Computed values

compound & symmetry & functional & Mo spin moment [Bohr magnetons] \\
\hline
Mo$_{3}$Sb$_{7}$ & #229 & PBE+D3 & 0.00 \\